Computed values

t-HfO2 (+4.5% isotropic strain within the (001) plane) was studied in rev-vdW-DF2, where its electron effective mass m* equals 0.72 mₑ.
TaMoCo6 (P4/mmm) was studied in r2SCAN, where its V/N equals 11.4 A^3/atom.
rhombohedral KYS2 (R-3m, rhombohedral) (+3% isotropic strain within the (0001) plane) was studied in HSE06@PBE, where its theoretical smallest direct gap equals 4.161 eV.
MoZrTiN3 (P3m1) was studied in SevenNet-0 (machine-learned potential), where its incompressibility equals 245 GPa.
Within SevenNet-l3i5 (machine-learned potential), GeBi2Te4 (I-4m2) is found to have a lowest optical phonon frequency at Γ (imaginary shown as negative) of -80.67 1/cm.
Within r2SCAN, rhombohedral Ca3SiGe5 (R3, rhombohedral) is found to have a theoretical band gap of 0.00 eV.
Within LDA, LaYO3 (P-3m1) (+1.6% biaxial strain in the (0001) plane, other dimensions held) is found to have an orientationally averaged effective hole mass (harmonic average) of 9.115 mₑ, a total energy per atom referenced to zero strain of 8.626 meV per atom and a mean in-plane stress σ∥ (positive = tensile) of 5.848 GPa.
Within LDA, trigonal GeSn2S2Se4 (P3m1, trigonal) is found to have a theoretical band gap of 0.00 eV.
Within LAK, monoclinic RuIr4Co3 (P2, monoclinic) (+6.75% shear, axes [001] and [010]) is found to have a DOS within ~0.2 eV of EF of 0.789 states/eV per atom, a spin polarisation near the Fermi level of -29.65 % and a highest spin moment of any atom of 2.313 μ_B.
Within MACE-MPA-0 (machine-learned potential), TiVO4 (Pc) (+0.5% uniaxial strain along [001]) is found to have a V/N of 10.6 A^3/atom.
Ga2S3 (R-3c) (+2.4% biaxial strain in the (0001) plane) was studied in PBE, where its unit-cell parameter a equals 6.357 Å, its unit-cell edge length c equals 16.57 Å, its calculated density equals 4.049 g/cm³, its mean nearest-neighbour distance equals 2.451 Å, its minimum first-shell coordination distance d_min of Ga equals 2.451 Å and its d_max from Ga to its first coordination shell equals 2.587 Å. In experiments on unstrained Ga2S3 (α, monoclinic, Cc), the density is 3.74 g/cm³.
rhombohedral RuPd (R-3m, rhombohedral) was studied in r2SCAN, where its theoretical band gap equals 0.00 eV.
Within SevenNet-0 (machine-learned potential), MoNbTi2O8 (C2/m) (-3% biaxial strain in the (010) plane) is found to have a V/N of 11.2 A^3/atom.
WZ GaAs was studied in PBE+D3(BJ), where its theoretical smallest direct gap equals 0.413 eV. In the lab, GaAs (F-43m) shows a band gap of 1.5 eV (0 K).
Ti2PdZn (P4/mmm) (+2% biaxial strain in the (001) plane, other dimensions held) was studied in MACE-MPA-0 (machine-learned potential), where its total energy per atom referenced to zero strain equals 9.507 meV per atom and its mean in-plane stress σ∥ (positive = tensile) equals 4.591 GPa.
Within rev-vdW-DF2, monoclinic ordered Sn0.5Si0.5SSe (P2/m, monoclinic) (remark: without LO-TO splitting) is found to have an ω_max(Γ) of 413 1/cm.